Crystal, Space group, System, Theory, Remark, Result, expt.
orthorhombic Ca2Sn, -, "Ag-for-Ca substitution (Ag_Ca) (4-fold site), 1/16 substitution", PBE, -, cell parameter a 7.542 angstrom; b lattice parameter 5.161 angstrom; length of lattice vector c 9.524 angstrom; average nearest-neighbor distance at the 4-coordinate dopant site 3.093 angstrom; volumetric strain based on volume per atom -3.624 %, -
rutile VO2, P4_2/mnm, -, PBEsol, -, net magnetization 0.33 μB/atom, -
WMo3S6Se2, P3m1, "neutral Mo vacancy (site 2 of 3), 36-atom cell", PBE+D3(BJ), doubtful, net spin magnetic moment per cell 0.233 μ_B; maximum atom-resolved spin moment 0.078 μ_B, -
Ga6P5As, P3m1, "neutral P vacancy (site 2 of 5), 36-atom cell, from the pure elements", LDA, doubtful: it includes the strain energy of another functional's geometry, energy of formation 3.60 eV, -
In2Al2BAs5, Cm, -, HSE06@PBE, -, computed E_g 1.05 eV, -
lanthanum yttrium niobium oxide LaY5Nb2O14, C2/m, -, LDA, doubtful: the cell and its end members may not have kept one structure, alloy formation enthalpy from the Cmcm parent compounds La3NbO7 and Y3NbO7 -18.06 meV atom⁻¹, -
TaGeSi(0001) surface, P3_212, 13.3 Å thin film, PBEsol, -, work function 4.36 eV, -
Ta3CrTe4Se4, -, freestanding sheet, HSE06, not the ground state, computed E_g 0.00 eV, -
cesium yttrium mercury selenide CsYHgSe3, Cmcm, -, MS2, doubtful: it includes the strain energy of another functional's geometry, formation energy from the elements -1.37 eV/atom, -
GaAlPAs, P3m1, "(11-20) surface, 9.8 Å film", HSE06@PBE, -, computed E_g 2.05 eV, -
BN, P-6m2, "sheet, 3 layers", HSE06, -, EA 0.83 eV, "BN (cubic, F-43m): electron affinity -0.3 eV"
ordered HgSe0.5Te0.5(11-20) surface, P3m1, 6.6 Å thin film, PBE+D3(BJ), -, EA 4.08 eV, -
molybdenum tungsten rhenium sulfide MoWReS6, Cm, -, PBE+D3(BJ), -, mass per unit volume 7.120 g/cm³; average nearest-neighbor distance 2.397 angstrom; cell parameter a 16.26 angstrom; b lattice parameter 3.143 angstrom; length of lattice vector c 6.272 angstrom; β angle of the conventional unit cell 106.6 °, -
NbMoSe2S2, P3m1, "neutral Mo antisite on the Nb site (Mo_Nb), supercell of 24 atoms", PBE+D3(BJ), -, average nearest-neighbor outward relaxation at the defect site -0.034 angstrom; largest atomic shift in the host crystal 0.042 angstrom, -
HfVMo2 intermetallic, P2/m, "Ta-for-vanadium substitution (Ta_V), 25% Ta doping", PBEsol, -, electronic DOS in a window of about ±0.4 eV centered on the Fermi energy 1.004 states/eV per atom, -
iron cobalt boride FeCoB, Ima2, -, MACE-MPA-0 (machine-learned potential), -, Voigt–Reuss–Hill shear modulus 150.3 GPa; VRH-averaged elastic modulus E 372.9 GPa, -
alpha-NaHg(0 0 1) surface, -, 10.7 Å thin film, PBEsol+D3(BJ), -, electronic DOS in a window of about ±0.2 eV centered on the Fermi energy 0.365 states/eV per atom, -
zincblende Sn0.5Ge0.5, -, "neutral Sn self-interstitial (Sn_i), supercell of 32 atoms", PBEsol, -, electronic DOS in a window of about ±0.4 eV centered on the Fermi energy 0.236 states/eV per atom, -
lanthanum yttrium oxide LaYO3, Cm, "N-for-O substitution (N_O) (next to 1 La and 2 Y), 5.56% N doping", PBE, -, net spin magnetic moment per cell 1 μ_B; maximum atom-resolved spin moment 0.477 μ_B, -
ordered ZnS0.5Se0.5, R3m, -, PBE, -, computed E_g 1.36 eV, -
chalcopyrite CuGaSe2(1 1 0) surface, I-42d, 11.9 Å thin film, PET-OMAD-S+D3(BJ) (machine-learned potential), -, γ_surf 0.67 J/m², -
TiBr2Cl2, P2, -, rSCAN, doubtful: it includes the strain energy of another functional's geometry, alloy formation enthalpy from the P2/c parent compounds TiCl4 and TiBr4 2.375 meV atom⁻¹, -
Al5P2As3, Cm, "Te substituting for As (site 3 of 3), 1 in 9", PW91, doubtful: it includes the strain energy of another functional's geometry, substitutional energy 1.36 eV, -
TiMo6, C2/m, "(110) surface, 8.6 Å film", PBE, doubtful: it includes the strain energy of another functional's geometry, γ_surf 2.98 J/m², -